{"formula": "Ti3VC2N2", "sg": "C2/m", "xc": "PBEsol", "mean atomic volume [Å^3/atom]": 9.3}